| crystal | space group | method | remark | heat of formation [eV atom⁻¹] |
|---|---|---|---|---|
| tetragonal BeTl2GeTe4 | I-42m | GGA-PBEsol | - | -0.19 |
| FePt2Ni8 | C2/m | HSE | doubtful: it includes the strain energy of another functional's geometry | -0.18 |